Simulation summary

crystal & system & method & remark & thermodynamic threshold energy at 0 K [eV] \\
\hline
GeH⁺ + O + 2e⁻ channel in electron ionization of gaseous Ge(O)H & - & ωB97M-V//ωB97X-D3(BJ) & not checked against measurements & 12.11 \\
gas-phase DI process e⁻ + P(SiH$_{3}$)$_{3}$ → P(SiH$_{3}$)$_{2}$⁺ + SiH$_{3}$ + 2e⁻ accompanied by isomerization of the fragment ion & - & r²SCAN-D4//ωB97X-D3(BJ) & not checked against measurements & 10.41 \\
gas-phase dissociative electron attachment e⁻ + tBuNHNH2 → tBu⁻ + N2H3 & parent molecule: tert-butylhydrazine & PBE0-D3(BJ)//ωB97X-D3(BJ) & not checked against measurements & 2.73 \\
gas-phase dissociative ionization e⁻ + ZnMe(iBu) → Zn(iBu) + CH3⁺ + 2 e⁻ & - & ωB97M-V//ωB97X-D3(BJ) & not checked against measurements & 12.87 \\